Computed values

With r2SCAN+rVV10, we obtain for PdGa2Se4 [I4/m, #87] a magnetic moment of 0.00 μB/atom.
Calculations on CsVSe2 [I4_122, #98] with r2SCAN+rVV10 (remark: the magnetic order is undecided) yield a magnetic moment of 0.50 μB/atom.
Calculations on ZnTaN2 [R-3m, #166] with r2SCAN yield a magnetic moment of 0.00 μB/atom.
Calculations on Sr3LaScN4 [P4mm, #99] with r2SCAN yield a magnetic moment of 0.00 μB/atom.
With r2SCAN, we obtain for LaYSc2O6 [Pmc2_1, #26] a magnetic moment of 0.00 μB/atom.
Calculations on Na2ZrTeO6 [P2_1/c, #14] with HSE06 yield a magnetic moment of 0.00 μB/atom.
Calculations on MnCuZnP2 [Immm, #71] with r2SCAN+rVV10 yield a magnetic moment of 0.00 μB/atom.
Calculations on NaMoSi2O6 [P-1, #2] with r2SCAN yield a magnetic moment of 0.10 μB/atom.
With r2SCAN+U, we obtain for TiTcO4 [P2_1/c, #14] a magnetic moment of 0.00 μB/atom.
With r2SCAN, we obtain for CaMn2GeN4 [Pc] a magnetic moment of 0.00 μB/atom.
With r2SCAN, we obtain for CaSiO2 [P-1, #2] a magnetic moment of 0.00 μB/atom.
With r2SCAN, we obtain for SrHg [Pm-3m, #221] a magnetic moment of 0.00 μB/atom.